Simulation summary

Within revTPSS, tetragonal LaTi$_2$B$_2$ [#139] is found to have a DOS within ~0.2 eV of E$_F$ of 0.749 states/eV per atom.
Within r2SCAN, orthorhombic AuGe$_4$ [#68] (+2.4% (010) biaxial strain, out-of-plane dimension fixed) is found to have a DOS within ~0.2 eV of E$_F$ of 0.398 states/eV per atom.
rhombohedral Hf$_2$GaN [#166] (-1.5% strain along [11$\bar{2}$0], no Poisson relaxation) was studied in optB88-vdW, where its DOS within ~0.2 eV of E$_F$ equals 0.339 states/eV per atom and its mean Fermi velocity ⟨v$_F$⟩ equals 5.197 10⁵ m/s.
LaV2Si2C [P4/mmm] was studied in WC, where its DOS within ~0.2 eV of E$_F$ equals 0.606 states/eV per atom.
Within PBEsol+SOC, tetragonal Hf$_2$FeIr$_2$CoGa$_2$ [#115] is found to have a DOS within ~0.2 eV of E$_F$ of 0.349 states/eV per atom, a largest on-site spin moment of 0.933 μ_B and a maximum on-site orbital magnetic moment (absolute value) of 0.027 μ_B.
orthorhombic V$_3$C [#63] was studied in BLYP, where its DOS within ~0.2 eV of E$_F$ equals 0.541 states/eV per atom.
Within r2SCAN, orthorhombic LiMgLa$_2$Ru$_2$Si$_4$ [#21] (+1.5% biaxial strain parallel to (001)) is found to have a DOS within ~0.2 eV of E$_F$ of 0.715 states/eV per atom, an energy relative to the unstrained structure of 4.535 meV atom⁻¹ and an average in-plane normal stress (+ tensile, − compressive) of 2.576 GPa.
cubic LiMgPtPb [#216] was studied in vdW-DF3-opt1, where its DOS within ~0.2 eV of E$_F$ equals 0.265 states/eV per atom and its mean Fermi velocity ⟨v$_F$⟩ equals 9.591 10⁵ m/s.